First-principles data

HSEsol run on tetragonal Ti3MoRu3Co (P4mm), (100) biaxial strain, ε = +1% (remark: doubtful) finished: elastic strain energy = 4.293 meV/atom, average in-plane stress (tensile positive) = 4.765 GPa
r2SCAN meta-GGA run on monoclinic SnGe (C2/m), (001) biaxial strain, ε = +0.8% finished: V/N = 29 Å3/atom
HSE06 hybrid DFT run on tetragonal Mn2HgS2Te (I-4m2) (remark: not the ground state; doubtful) finished: calculated band gap = 0.7 eV
HSE06 hybrid DFT run on monoclinic Na4Y2ScInSe8 (C2/m) finished: calculated smallest valence-to-conduction band gap at the same k-point = 1.354 eV
r2SCAN meta-GGA run on monoclinic MoPdS4 (P21/c) finished: bulk modulus B0 = 119 GPa
HSE06 hybrid DFT run on InGa4PAs4 (R3m), at 6 GPa finished: calculated smallest valence-to-conduction band gap at the same k-point = 1.304 eV
HSE12s run on cubic tantalum disulfide (Pa-3) (remark: doubtful: it includes the strain energy of another functional's geometry) finished: energy relative to the P-6m2 phase = 505.4 meV/atom
HISS run on tetragonal CaIn2Sb (P4/mmm) finished: V/N = 27 Å3/atom
DFT (PBEsol) run on rhombohedral Nb2VN3 (R32), under uniaxial strain of +0.8% in the [1-100] direction finished: V/N = 10 Å3/atom
r2SCAN+rVV10 run on C7Cl5N (Pc) finished: conduction-band effective mass = 2.47 mₑ
GW (G₀W₀@HSE06) run on KTlO (C2/m), +1.6% uniaxial strain along [100] finished: calculated band gap = 2.4 eV
DFT (PBEsol) run on orthorhombic Ga2In2B2AsSb5 (Pmm2), under an applied pressure of 4.5 GPa finished: calculated band gap = 0.0 eV
r2SCAN meta-GGA run on tetragonal Ba2Zn7Cd (P-4m2) finished: formation energy = -0.2 eV/atom
r2SCAN meta-GGA run on tetragonal LaRhSiP (P4/nmm) finished: density of states N(E) averaged over approximately EF ± 0.2 eV = 0.395 states/eV per atom, shear modulus (VRH average) = 59.48 GPa, Young's modulus E in the Hill approximation = 150.3 GPa, stiffness matrix element C11 = 196.5 GPa, stiffness matrix element C12 = 95.92 GPa, stiffness matrix element C13 = 53.65 GPa
SCAN+rVV10 run on trigonal Hf4ZrS9Te (P3m1), +1% (0001) biaxial strain, out-of-plane dimension fixed finished: density of states N(E) averaged over approximately EF ± 0.4 eV = 0.192 states/eV per atom
HSE06 hybrid DFT run on cubic AuCuSb (F-43m) finished: formation energy = 0.0 eV/atom
BEEF-vdW run on orthorhombic Fe4Co3PdB4 (Amm2) finished: density of states N(E) averaged over approximately EF ± 0.4 eV = 0.844 states/eV per atom, spin polarization near the Fermi level = -37.03 %, max. atomic spin moment ms = 1.996 μB
MACE-MPA-0 (machine-learned potential) run on tetragonal Pb2ZrHfO6 (P4mm) finished: lowest q = 0 optical phonon frequency ν_opt (minus sign if imaginary) = -57.20 1/cm
DFT (PBEsol) run on monoclinic Ti4AsSb2Bi (P2/m), lattice parameters set to Sc4AsSb2Bi values finished: average nearest-neighbour interatomic distance = 2.731 Å, average of the 6 shortest interatomic distances from the Ti site = 2.882 Å
DFT (PBEsol) run on tetragonal TiCo2P2 (I4/mmm), lattice parameters set to ZrCo2P2 values finished: average nearest-neighbour interatomic distance = 2.317 Å, average of the 16 shortest interatomic distances from the Ti site = 2.886 Å
r2SCAN meta-GGA run on tetragonal Ta8Ru3Zn (P4/mmm) finished: formation energy = -0.2 eV/atom
HSE06 hybrid DFT run on tetragonal LuMn2Sn2 (I4/mmm), (100) biaxial strain, ε = -3% (remark: not the ground state) finished: V/N = 22 Å3/atom
DFT-LDA run on orthorhombic Mn5B6 (Cmmm), non-spin-polarized (remark: doubtful: it includes the strain energy of another functional's geometry) finished: total energy relative to the ferromagnetically initialized calculation = -44.64 meV per Mn atom
GAM run on orthorhombic Zr6FeGa5 (Immm) finished: density of states N(E) averaged over approximately EF ± 0.4 eV = 0.747 states/eV per atom, spin polarization near the Fermi level = -4.57 %, max. atomic spin moment ms = 2.533 μB